- BaAuH (P4/nmm), (102) surface: r²SCAN (remark: perhaps lowered by a distortion) E_surf 0.44 J/m2